Task: estimate the DFT (PBEsol) result for a neutral vacancy on the Cs sublattice (V_Cs) in Cs2YbCl4 (I4/mmm) (35-atom cell).
Answer: mean outward relaxation of the nearest neighbours around the defect 0.174 Å and largest displacement of a host atom 0.320 Å